In experiments on SbAsS3 (getchellite, P21/c), the density is 4.02 g/cm³ (from X-ray cell).
Task: estimate the r²SCAN+D3(BJ) result for SbAsS3 (Pmn21, #31).
Answer: density ρ 4.151 g/cm3, average distance from each atom to its closest neighbor 2.382 Å, unit cell dimension a 3.684 Å, lattice parameter b 11.35 Å, cell parameter along the c axis 11.21 Å and average distance from the As site to the atoms in its nearest-neighbour shell 2.750 Å

Task: estimate the DFT (PBEsol) result for ZnSiPSb (Cc, #9).
Answer: aggregate shear-wave velocity V_S 3.030 km s⁻¹ and Debye temperature (elastic) 355.3 K

Task: estimate the SevenNet-0 (machine-learned potential) result for Pb5Mg (P-62m, #189).
Answer: incompressibility 38 GPa

Task: estimate the optB88-vdW result for Ta2SiGe (Amm2) (remark: doubtful: it relaxed to a cell whose proportions differ from the given one's by over 8%).
Answer: ΔH_f -0.06 eV per atom

Q: What does PET-OMAD-S (machine-learned potential) give for ordered In0.25Ga0.75P0.75Sb0.25 (R3m, #160)?
A: The frequency of the lowest Γ-point optical mode (negative values denote imaginary frequencies) is 41.91 1/cm.

When unstrained CaSiO3 (wollastonite, P-1) is measured, the refractive index is 1.632 (at 589 nm, single listed value). When unstrained CaSiO3 (wollastonite, triclinic, P-1) is measured, the size of the birefringence is 0.014 (at 589 nm, natural mineral).
Task: estimate the AK13 result for davemaoite (monocalcium silicate) (Pm-3m, #221) (+2% strain along [001], no Poisson relaxation).
Answer: mean high-frequency relative permittivity 3.491, n_∞ (orientational average) 1.868 and extraordinary minus ordinary refractive index 0.008

Q: What does DFT-LDA give for Sn3SeS5 (R3, #146) (-0.75% uniaxial strain parallel to [11-20])?
A: The computed band gap is 1.06 eV.

Task: estimate the r2SCAN meta-GGA result for HfRuCuSi2 (I-4m2) (+1.5% biaxial strain in the (001) plane).
Answer: ε_⊥ (normal to the (001) plane) -1.488 %